DFT results

## Ta2V3Mo (R-3m, #166), neutral molybdenum-on-vanadium antisite, 24-atom cell
HSE06 results
D(E) averaged from about 0.4 eV below to about 0.4 eV above E_F: 0.321 states/eV per atom

## Na3VO3S (R3c, #161), nitrogen incorporated on the sulfur sublattice, 1 in 4
HSE06 results
remark: doubtful: it includes the strain energy of another functional's geometry
substitution energy: 3.77 eV

## Fe2CoNi2 (R-3m), (10-11) surface, 8.6 Å film
r²SCAN results
D(E) averaged from about 0.2 eV below to about 0.2 eV above E_F: 0.729 states/eV per atom
spin polarisation near the Fermi level: -62.09 %
largest single-site spin moment (m_max): 3.147 μB

## Ta4N5 (I4/m, #87), calcium incorporated on the tantalum sublattice, 25% Ca
HSE03 results
D(E) averaged from about 0.4 eV below to about 0.4 eV above E_F: 0.184 states/eV per atom

## Zn4HfSnO8 (P2/m, #10), neutral interstitial oxygen, 28-atom cell, from the pure elements
r²SCAN results
energy of formation: 1.37 eV

## Ba2Ti13O22 (Cmce, #64), carbon incorporated on the oxygen sublattice (site 5 of 7), 1 in 44
SevenNet-l3i5 (machine-learned potential) results
substitution energy: 4.58 eV

## MgZnS2 (P3m1)
HSE06 results
cell volume per atom: 21.3 A^3/atom

## NbRu4CuAl4 (Amm2)
HSE06 results
D(E) averaged from about 0.4 eV below to about 0.4 eV above E_F: 0.213 states/eV per atom

## PdAuNiSn2 (P3m1, #156)
MACE-MPA-0 (machine-learned potential) results
elastic tensor component C44: 21.82 GPa
Poisson's ratio ν_H in the Hill approximation: 0.377
aggregate compressional wave velocity V_P: 3.662 km s⁻¹
aggregate shear-wave velocity V_S: 1.625 km s⁻¹
Θ_D (elastic): 205.7 K

## Mg6RhAg2 (P-3m1, #164), (0001) face, 8.7 Å film
PBEsol results
workfunction: 3.10 eV

## CaLaCo4Ge4 (P4/mmm, #123)
r²SCAN results
cell volume per atom: 16.5 A^3/atom

## MoMn2Ga (Fm-3m, #225)
PBEsol results
D(E) averaged from about 0.2 eV below to about 0.2 eV above E_F: 0.812 states/eV per atom
average band velocity magnitude at E_F: 2.300 10⁵ m/s
spin polarisation near the Fermi level: -72.94 %
Hill shear modulus: 103.7 GPa
modulus of elasticity (Hill average): 273.4 GPa
elastic tensor component C11: 348.4 GPa